r²SCAN on HSE06 geometries gives interstitial iron in Ga1 N1 (charge +2, spin 2, about Cs symmetry, nucleus: Ga with 4 N at 1.84 to 2.20 Å and 1 Fe at 2.31 Å, 2.31 Å from the atom with the most spin) an e²qQ/h for ⁶⁹Ga of -56.8 MHz and a Voronoi spin population of the atom of -0.008 electrons.